DFT results

crystal & space group & functional & remark & ZrS–ZrSe mixing energy (P4/nmm endmembers as reference) [meV per atom] \\
\hline
Zr4SeS3 & I4mm & SOGGA & doubtful & 21.54 \\